Simulation summary

[HSE12] CdAg₂GeTe₄ in I4̄2m, No. 121: calculated band gap = 0.86 eV